Computed values

m-ZrO$_2$, lanthanum–lanthanum complex (La$_\text{Zr}$–La$_\text{Zr}$), charge -1, spin 1/2, about C1 symmetry, nucleus: Zr with 7 O at 2.05 to 2.27 Å, 2.18 Å from the atom with the most spin / r2SCAN on HSE06 geometries (remark: this charge is never the stable one; the isotropic part is numerically unsure by about 3 MHz; the isotropic part lacks core polarization; in a test radical the isotropic part was over 25% off the all-electron value) / a$_{iso}$(⁹¹Zr): 9.96 MHz
hafnium zirconium oxide (HfZrO$_4$) (space group Pc), tungsten–silicon complex (W$_\text{Hf}$–Si$_\text{Hf}$), polar orthorhombic phase, Hf and Zr in alternate (001) planes, charge 0, spin 1, about C1 symmetry, nucleus: Zr with 7 O at 2.06 to 2.26 Å, 3.35 Å from the atom with the most spin / r2SCAN on HSE06 geometries (remark: hardly checked against measurements for such a metal; the isotropic part is numerically unsure by about 3 MHz; the isotropic part lacks core polarization; in a test radical the isotropic part was over 25% off the all-electron value) / a$_{iso}$(⁹¹Zr): -7.71 MHz